Task: estimate the GW (G0W0@r²SCAN) result for Ba₃O₄Pt [I4/mmm].
Answer: theoretical band gap 2.83 eV